{"compound": "amorphous In-Ga-Zn-O (In:Ga:Zn = 2:1:2)", "system": "O atom (neighbours Ga at 1.83 Å (which has 4 O), Ga at 1.86 Å (5 O), Zn at 2.11 Å (5 O); 3.39 Å from the defect) at an O vacancy (charge 0; the missing O was bonded to 2 In and 2 Zn; nearest metals In at 2.0 Å, In at 2.2 Å, Zn at 2.6 Å, Zn at 3.1 Å and In at 3.7 Å), convolved with a 1 eV broadening function, energies calibrated on the observed peak of ZnO", "method": "LAK with a full core hole on r2SCAN geometries", "remark": "not checked against measurements; a learned potential made the glass; it may ionize in a larger cell", "O K-edge absorption cross section at the 1st of 2 peaks [Mb]": 1.07, "O K-edge XAS intensity at the top of peak 2 of 2 (as a cross section) [Mb]": 0.93}
{"compound": "amorphous In-Ga-Zn-O (In:Ga:Zn = 1:3:6)", "system": "O atom (neighbours Ga at 1.80 Å (which has 4 O), Zn at 1.96 Å (5 O), In at 2.14 Å (5 O)), defect-free, melt-quenched sample 2, broadened by 1 eV, energy scale aligned to the experimental peak of ZnO", "method": "LAK with a full core hole on r2SCAN geometries", "remark": "not checked against measurements; a learned potential made the glass", "O K-edge absorption cross section at the 1st of 3 peaks [Mb]": 0.78, "O K-edge XAS intensity at the top of peak 2 of 3 (as a cross section) [Mb]": 0.82, "O K-edge XANES peak cross-section (peak 3 of 3) [Mb]": 1.00}